First-principles data

gas-phase electron-impact dissociative ionization e + OsO2Cl2 → OsOCl2⁺ + O + 2e / ωB97M-V//ωB97X-D3(BJ) (remark: not checked against measurements) / thermochemical reaction threshold ΔE(0 K): 13.74 eV
electron-attachment-induced OAc loss from gas-phase SnCl3(OAc) giving SnCl3⁻ / ωB97M-V//ωB97X-D3(BJ) (remark: not checked against measurements) / thermochemical reaction threshold ΔE(0 K): -0.41 eV
gas-phase dissociative electron attachment e⁻ + ZnMe(iPr) → ZnMe + iPr⁻ / B2GP-PLYP-D3(BJ)//ωB97X-D3(BJ) (remark: not checked against measurements) / thermochemical reaction threshold ΔE(0 K): 2.96 eV
gas-phase electron-impact dissociative ionization e + SiH3(SH) → SiH2(SH)⁺ + H + 2e / CCSD(T)//ωB97X-D3(BJ) (remark: not checked against measurements) / thermochemical reaction threshold ΔE(0 K): 11.11 eV
OH⁻ formation from gaseous Sb(OH)2 by electron-induced ion-pair dissociation, leaving Sb(OH)⁺ / PBE0-D3(BJ)//ωB97X-D3(BJ) (remark: not checked against measurements) / thermochemical reaction threshold ΔE(0 K): 9.75 eV
gas-phase dissociative ionization e⁻ + OiPr → MeCHO + CH3⁺ + 2 e⁻, parent molecule: isopropoxyl radical / r2SCAN-D4//ωB97X-D3(BJ) (remark: not checked against measurements) / thermochemical reaction threshold ΔE(0 K): 10.42 eV
gas-phase dissociative electron attachment e⁻ + Ru(C2Me2)(CO)4 → Ru(CO)4⁻ + MeC≡CMe, C2Me2: 2-butyne / B2GP-PLYP-D3(BJ)//ωB97X-D3(BJ) (remark: not checked against measurements) / thermochemical reaction threshold ΔE(0 K): -0.84 eV
the gas-phase ion-pair formation e⁻ + Ni(OMe) → Ni⁺ + OCH3⁻ + e⁻ / B2GP-PLYP-D3(BJ)//ωB97X-D3(BJ) (remark: not checked against measurements; the double hybrid and the other functionals disagree; spin-contaminated; an electronic state is unsure) / thermochemical reaction threshold ΔE(0 K): 8.12 eV
gas-phase dissociative electron attachment e⁻ + SiF3(hfac) → SiF2(hfac)⁻ + F, hfac: hexafluoroacetylacetonato / PBE0-D3(BJ)//ωB97X-D3(BJ) (remark: not checked against measurements) / thermochemical reaction threshold ΔE(0 K): 2.10 eV
gas-phase dissociative ionization e⁻ + RuCpCl → RuCp⁺ + Cl + 2 e⁻ / B2GP-PLYP-D3(BJ)//ωB97X-D3(BJ) (remark: not checked against measurements) / thermochemical reaction threshold ΔE(0 K): 10.61 eV
gas-phase dissociative ionization e⁻ + Y(iPr-fmd) → Y + iPr-fmd⁺ (rearranged) + 2 e⁻, iPr-fmd: N,N'-diisopropylformamidinato / B2GP-PLYP-D3(BJ)//ωB97X-D3(BJ) (remark: not checked against measurements; an atom's spin-orbit lowering may be too small) / thermochemical reaction threshold ΔE(0 K): 10.34 eV
gas-phase dissociative electron attachment e⁻ + SnH2(iPr) → SnH(iPr)⁻ + H / B2GP-PLYP-D3(BJ)//ωB97X-D3(BJ) (remark: not checked against measurements) / thermochemical reaction threshold ΔE(0 K): 0.92 eV
SnBr3 + F⁺ + 2e⁻ channel in the electron ionization of gas-phase SnFBr3 / B2GP-PLYP-D3(BJ)//ωB97X-D3(BJ) (remark: not checked against measurements) / thermochemical reaction threshold ΔE(0 K): 21.83 eV
gas-phase dissociative electron attachment e⁻ + GaMeBr2 → GaBr2 + CH3⁻ / PBE0-D3(BJ)//ωB97X-D3(BJ) (remark: not checked against measurements) / thermochemical reaction threshold ΔE(0 K): 3.08 eV
gas-phase electron-impact dissociative ionization e + SnHI3 → SnI3⁺ + H + 2e / CCSD(T)//ωB97X-D3(BJ) (remark: not checked against measurements) / thermochemical reaction threshold ΔE(0 K): 10.34 eV
gas-phase ion-pair formation e⁻ + MoO2Me → MoO2⁻ + CH3⁺ + e⁻ / CCSD(T)//ωB97X-D3(BJ) (remark: not checked against measurements; some of this molecule's thresholds have a large triples correction) / thermochemical reaction threshold ΔE(0 K): 10.76 eV
polar dissociation of an isolated CHF2CF2CH2F molecule to CHF2CF2⁻ and CH2F⁺ by electron impact, parent molecule: 1,1,2,2,3-pentafluoropropane / ωB97M-V//ωB97X-D3(BJ) (remark: not checked against measurements) / thermochemical reaction threshold ΔE(0 K): 11.34 eV
gas-phase dissociative electron attachment e⁻ + GaMe2(OH) → GaMe(OH)⁻ + CH3 / CCSD(T)//ωB97X-D3(BJ) (remark: not checked against measurements) / thermochemical reaction threshold ΔE(0 K): 1.81 eV
electron-attachment-induced dissociation of vapor-phase (CF3)2C=CH2 into (CF3)2CCH⁻ and neutral H, parent molecule: hexafluoroisobutene / B2GP-PLYP-D3(BJ)//ωB97X-D3(BJ) (remark: not checked against measurements) / thermochemical reaction threshold ΔE(0 K): 2.49 eV
dissociative ionization channel e⁻ + Pt(O2CH) → O2CH⁺ + Pt + 2e⁻ (gas phase, rearranged cation) / CCSD(T)//ωB97X-D3(BJ) (remark: not checked against measurements; a ground state's spin is unsure) / thermochemical reaction threshold ΔE(0 K): 10.60 eV
gas-phase dissociative electron attachment e⁻ + Rh(EtCp)(CO) → Rh(EtCp)⁻ + CO / PBE0-D3(BJ)//ωB97X-D3(BJ) (remark: not checked against measurements; a ground state's spin is unsure) / thermochemical reaction threshold ΔE(0 K): 1.49 eV
gas-phase dissociative ionization e⁻ + Hf(MeCp)Me(OMe) → Hf(MeCp)Me + OCH3⁺ (rearranged) + 2 e⁻ / r2SCAN-D4//ωB97X-D3(BJ) (remark: not checked against measurements) / thermochemical reaction threshold ΔE(0 K): 12.66 eV
gas-phase EI fragmentation In(AsH3) + e⁻ → [AsH3]⁺ + In + 2e⁻ / ωB97M-V//ωB97X-D3(BJ) (remark: not checked against measurements) / thermochemical reaction threshold ΔE(0 K): 9.68 eV
dissociative electron attachment to gas-phase FNO yielding NF⁻ + O / ωB97M-V//ωB97X-D3(BJ) (remark: not checked against measurements) / thermochemical reaction threshold ΔE(0 K): 5.53 eV